Simulation summary

At the DFT-r2SCAN level, an O atom (bonded to 3 In and 1 Ga; 3.39 Å from the defect) at interstitial H (charge -1; as H on metal; nearest metals Ga at 1.6 Å, Ga at 1.8 Å, Ga at 2.6 Å, Zn at 2.7 Å and Zn at 3.4 Å) in low-density amorphous InGaZnO4 (5.24 g/cm³) (remark: not checked against measurements; a learned potential made the glass; usually not the lowest form at this charge; without the cell's charged background, about 0.2 eV higher per unit of positive charge; with the core hole its sign may differ) shows an O 1s XPS binding energy shift (initial-state approximation) referenced to the mean of all O sites in the defect-free film of -0.12 eV and an O 1s binding energy shift without final-state effects, relative to the same atom in the absence of the defect of -0.12 eV.